DFT-r2SCAN predicts that the (001) facet of NbPd$_6$Al (P4/mmm) has a surface energy γ of 1.8 J/m2.